formula; case; functional; remark; smallest bond length d(O–Zr) [Å]; longest O–Zr bond [Å]; oxygen–boron bond distance to the adsorbate [Å]
hydroxylated monoclinic ZrO2(-111), with 4.5 bridging OH per nm²; "surface O atom (bonded to 3 Zr, and to B of the adsorbate; 0.8 Å below the adsorbate-free surface's top heavy atom) beside intact adsorbed BCl3, coverage 0.75 per nm²"; r2SCAN+rVV10; a bond of the surface opens; 2.36; 2.39; 1.40